an O vacancy near the interface of amorphous Al2O3 on amorphous InGaZn4O7, 0.7 Å into the amorphous Al2O3 from interface 1
functional: TASK
remark: one site in one model; a metastable level in HSE06; includes a wider rearrangement of the stack; the same calculation in HSE06 missed its lab check
transition level above valence band of amorphous InGaZn4O7 (+1/0): 1.77 eV

O-vacancy defect near the interface of an amorphous HfO₂ film on amorphous InGaZn₄O₇, 0.9 Å into the amorphous InGaZn4O7 from interface 2, at a site bonded to 1 Hf + 1 In + 2 Zn
functional: HSE06 hybrid DFT
remark: one site in one model; the glass itself may hold the carrier; this method missed its lab check
transition level above valence band of amorphous InGaZn4O7 (+1/0): 1.71 eV
transition level below conduction band of amorphous InGaZn4O7 (+1/0): 0.76 eV
transition level above valence band of amorphous HfO2 (+1/0): 1.73 eV
transition level below conduction band of amorphous HfO2 (+1/0): 3.82 eV